DFT results

compound & theory & remark & result \\
\hline
ZrSi(010) (Cmcm)/ZnS(100) (F-43m) interface & r2SCAN+rVV10 & this method failed a lab check: work of separation & W_sep 1.44 J m⁻² \\
Bi4Si3O12(110) (I-43d)/CdS(110) (F-43m) interface & r2SCAN+rVV10 & - & W_sep 0.473 J m⁻²; minimum distance across the interface d_min 2.30 Å; interfacial dipole -0.838 eV \\
P63/mmc PtSb(10-10) on Fm-3m MgO(100) & r2SCAN+rVV10 & this method failed a lab check: work of separation & W_sep 0.376 J m⁻² \\
InS(101) (Pnnm)/GaN(10-10) (P6_3mc) interface & r2SCAN+rVV10 & - & W_sep 1.43 J m⁻²; minimum distance across the interface d_min 2.22 Å; interfacial dipole 0.114 eV \\
R-3m Sb(0001) on P21/c NdCuS2(001) & r2SCAN+rVV10 & this method failed a lab check: work of separation & W_sep 0.409 J m⁻² \\
SnO(001) (P4/nmm)/Ba3SiO5(001) (I4/mcm) interface, coincidence cell 2 & r2SCAN+rVV10 & - & W_sep 0.445 J m⁻²; minimum distance across the interface d_min 2.10 Å; interfacial dipole 3.69 eV \\
RbF(100) (Fm-3m)/CuInS2(101) (I-42d) interface & r2SCAN+rVV10 & - & W_sep 0.465 J m⁻²; minimum distance across the interface d_min 2.10 Å; interfacial dipole -2.20 eV \\
I4/mmm MoSi2(001) on R-3c GaF3(11-20), fit 2 & r2SCAN+rVV10 & this method failed a lab check: work of separation & W_sep 1.39 J m⁻² \\
Cu2SiS3(010) (Cc)/InP(110) (F-43m) interface & r2SCAN+rVV10 & - & W_sep 0.639 J m⁻²; minimum distance across the interface d_min 2.18 Å; interfacial dipole 0.493 eV \\
Pca21 ZrO2(110) on P-31m SrSb2O6(10-11), fit 3 & r2SCAN+rVV10 & - & W_sep 1.90 J m⁻²; minimum distance across the interface d_min 1.97 Å; interfacial dipole -0.708 eV \\
C(100) (Fd-3m)/AlInN2(100) (Pmc2_1) [wurtzite (11-20)] interface & r2SCAN+rVV10 & - & W_sep 4.39 J m⁻²; minimum distance across the interface d_min 1.30 Å \\
RuSb2(010) (Pnnm)/CdSnP2(101) (I-42d) interface & r2SCAN+rVV10 & - & W_sep 1.07 J m⁻²; minimum distance across the interface d_min 2.37 Å; interfacial dipole 0.450 eV \\